Simulation summary

We ran r2SCAN-D4/SMD//B3LYP-D4 on Si–N scission by HF2⁻(aq) in SiH3-NHSiH3 (H-rich nitride/polysilazane cluster model) (associative alternative to the lowest reaction path identified, at 1 M etchant with 3 more explicit waters) (remark: this method missed its lab check; rough, as a constrained structure stands in for a saddle; ωB97M-V's Si-N barriers are far below those from measured etch rates) and found that its ΔG‡ at 25 °C (maximum rise in G from the reactants or any prior minimum) is 45.1 kJ mol⁻¹.
When the aqueous cleavage of the Ti-N bond of Ti(NH2)3-NHTi(NH2)3 (a cluster model of a nitrogen-rich nitride of Ti) by H2O2 (keeping its O-O bond) (1 M etchant, 3 extra explicit solvent waters, competing path to the lowest found, bond from metal to incoming group forms first) is calculated with ωB97M-V/SMD//B3LYP-D4 (remark: this method missed its lab check; the metal has fewer neighbors than in many solids, so may react far more easily than its film; the metal may hold too few waters; ωB97M-V's barriers on metals are below measured ones; forms with a further bridge, which can be much lower, were left out), the ΔG‡ at 25 °C (maximum rise in G from the reactants or any prior minimum) is 46.6 kJ mol⁻¹.
We ran ωB97M-V/C-PCM//B3LYP-D4 on the cleavage of the In–As bond by aqueous OH⁻ in the In(OH)2(H2O)-AsH2 cluster model of InAs (3 further explicit waters, etchant at 1 mol/L, an alternative to the lowest path found, hydrolysis) (remark: this method missed its lab check; the metal has fewer neighbors than in many solids, so may react far more easily than its film; the metal may hold too few waters; ωB97M-V's barriers on metals are below measured ones) and found that its ΔG‡ at 25 °C (maximum rise in G from the reactants or any prior minimum) is 113.7 kJ mol⁻¹.
When the aqueous cleavage of the Si-Si bond of SiF-Si at a corner of a ten-atom cage cut from silicon and capped with H, as on a (111) face (a cluster model of silicon) by water (associative mechanism, in pure water, 3 extra water molecules treated explicitly) is calculated with ωB97M-V/SMD//B3LYP-D4 (remark: this method missed its lab check; a lower path may exist), the ΔG‡ at 25 °C (maximum rise in G from the reactants or any prior minimum) is 101.6 kJ mol⁻¹ and the log10 of the per-bond transition state theory rate in s⁻¹ at 25 °C in pure H2O is -5.0.
We ran ωB97M-V/SMD//B3LYP-D4 on hydrolytic Si–N scission by liquid H2O in a SiF3-NH2 cluster representing silicon nitride (associative mechanism, in pure water, 3 extra water molecules treated explicitly) (remark: this method missed its lab check; ωB97M-V's Si-N barriers are far below those from measured etch rates) and found that its effective activation Gibbs energy at 25 °C (maximum rise above the lowest preceding minimum, reactants and off-path minima included) is 36.2 kJ mol⁻¹ and its log10 of the per-bond transition state theory rate in s⁻¹ at 25 °C in pure H2O is 6.5.
We ran LC-ωPBE-D3(BJ)/SMD//B3LYP-D4 on the aqueous cleavage of the Si-Si bond of Si(GeH3)2(OH)-SiH3 (a cluster model of SiGe) by F⁻ (3 further explicit waters, etchant at 1 mol/L, associative path) (remark: this method missed its lab check) and found that its ΔG‡ at 25 °C (maximum rise in G from the reactants or any prior minimum) is 92.1 kJ mol⁻¹ and its log10(k_Eyring/s⁻¹) per bond at 25 °C with 1 mol/L etchant is -3.3.
When Si-H bond cleavage in Si(GeH3)(SiH3)2-H (SiGe cluster model) by aqueous OH⁻ (3 additional explicit water molecules, 1 M etchant, associative mechanism) is calculated with r2SCAN-D4/SMD//B3LYP-D4 (remark: this method missed its lab check), the ΔG‡ at 25 °C (maximum rise in G from the reactants or any prior minimum) is 77.2 kJ mol⁻¹ and the log10(k_Eyring/s⁻¹) per bond at 25 °C with 1 mol/L etchant is -0.7.
We ran PBE0-D3(BJ)/SMD//B3LYP-D4 on the aqueous cleavage of the Sn-O bond of Sn(OH)3-OSn(OH)3 (a cluster model of SnO2) by oxalic acid (3 extra explicit H2O, [etchant] = 1 M, incoming ligand coordinates to the metal first) (remark: this method missed its lab check; rough, as its top isn't a saddle; the metal has fewer neighbors than in many solids, so may react far more easily than its film; the metal may hold too few waters; ωB97M-V's barriers on metals are below measured ones; forms with a further bridge, which can be much lower, were left out) and found that its ΔG‡ at 25 °C (maximum rise in G from the reactants or any prior minimum) is 53.4 kJ mol⁻¹ and its log10(k_Eyring/s⁻¹) per bond at 25 °C with 1 mol/L etchant is 3.4.
When Si–Cl bond cleavage in SiH3-Cl via acid hydrolysis with H3O⁺ in water (3 additional explicit water molecules, 1 M etchant, associative mechanism) is calculated with ωB97M-V/C-PCM//B3LYP-D4 (remark: this method missed its lab check; probably too high, as the hydronium must stay beside the bond), the ΔG‡ at 25 °C (maximum rise in G from the reactants or any prior minimum) is 74.3 kJ mol⁻¹ and the log10(k_Eyring/s⁻¹) per bond at 25 °C with 1 mol/L etchant is -0.2.
We ran PBE0-D3(BJ)/SMD//B3LYP-D4 on the aqueous HF + HCl etch step that breaks the Ge-Si bond of the SiGe model cluster GeH2(SiH3)-SiH3 (direct mechanism with no adduct intermediate, 3 additional explicit waters, preformed etchant complex at 1 mol/L) (remark: this method missed its lab check; ωB97M-V's barriers for Ge and SiGe are far above those from measured etch rates) and found that its ΔG‡ at 25 °C (maximum rise in G from the reactants or any prior minimum) is 170.7 kJ mol⁻¹ and its log10 of the per-bond transition state theory rate in s⁻¹ at 25 °C with 1 M preformed etchant complex is -17.1.
When the aqueous cleavage of the Ge-Si bond of GeH(OH)2-SiH3 (a cluster model of SiGe) by F⁻ (3 further explicit waters, etchant at 1 mol/L, an alternative to the lowest path found, direct path with no adduct) is calculated with ωB97M-V/SMD//B3LYP-D4 (remark: this method missed its lab check; ωB97M-V's barriers for Ge and SiGe are far above those from measured etch rates), the ΔG‡ at 25 °C (maximum rise in G from the reactants or any prior minimum) is 132.6 kJ mol⁻¹.
We ran PBE0-D3(BJ)/SMD//B3LYP-D4 on the aqueous cleavage of the Hf-O bond of Hf(OH)2F-OHf(OH)3 (a cluster model of HfO2) by H3PO4 (3 further explicit waters, etchant at 1 mol/L, a path on which the metal first binds the new group) (remark: this method missed its lab check; the metal has fewer neighbors than in many solids, so may react far more easily than its film; the metal may hold too few waters; ωB97M-V's barriers on metals are below measured ones; forms with a further bridge, which can be much lower, were left out) and found that its ΔG‡ at 25 °C (maximum rise in G from the reactants or any prior minimum) is 69.8 kJ mol⁻¹ and its log10(k_Eyring/s⁻¹) per bond at 25 °C with 1 mol/L etchant is 0.6.
We ran ωB97M-V/SMD//B3LYP-D4 on aqueous-phase Si–O bond scission via O-attack of NH2OH on the SiO2 model cluster Si(OH)2F-OSi(OH)3 (3 additional explicit water molecules, 1 M etchant, associative mechanism) (remark: this method missed its lab check) and found that its ΔG‡ at 25 °C (maximum rise in G from the reactants or any prior minimum) is 70.3 kJ mol⁻¹, its log10(k_Eyring/s⁻¹) per bond at 25 °C with 1 mol/L etchant is 0.5 and its log_10 of the second-order transition-state theory rate constant per bond in M⁻¹ s⁻¹ (25 °C, dilute limit) is 0.5.
When Si–N scission by HF2⁻(aq) in SiH2(NH2)-NHSiH3 (H-rich nitride/polysilazane cluster model) (3 additional explicit water molecules, 1 M etchant, associative mechanism) is calculated with ωB97M-V/SMD//B3LYP-D4 (remark: this method missed its lab check; probably overstates the barrier, as another protonated group would leave first; ωB97M-V's Si-N barriers are far below those from measured etch rates), the ΔG‡ at 25 °C (maximum rise in G from the reactants or any prior minimum) is 41.7 kJ mol⁻¹ and the log10(k_Eyring/s⁻¹) per bond at 25 °C with 1 mol/L etchant is 5.5.
We ran PBE0-D3(BJ)/SMD//B3LYP-D4 on the aqueous cleavage of the Ga-O bond of [Ga(H2O)5-OH2]³⁺ by water (water exchange in pure water, 3 additional explicit water molecules) (remark: this method missed its lab check; continuum solvation is poor at so high a charge; ωB97M-V's barriers on metals are below measured ones) and found that its ΔG‡ at 25 °C (maximum rise in G from the reactants or any prior minimum) is 45.5 kJ mol⁻¹ and its log10 of the per-bond transition state theory rate in s⁻¹ at 25 °C in pure H2O is 4.8.
When the reaction of SiF3–OSi(OH)2F (model compound for SiO2) with HF and the H3O⁺ ion that cleaves the Si–O linkage in water (associative mechanism, 3 additional explicit waters, preformed etchant complex at 1 mol/L) is calculated with r2SCAN-D4/SMD//B3LYP-D4 (remark: this method missed its lab check), the ΔG‡ at 25 °C (maximum rise in G from the reactants or any prior minimum) is 42.5 kJ mol⁻¹ and the log10 of the per-bond transition state theory rate in s⁻¹ at 25 °C with 1 M preformed etchant complex is 5.3.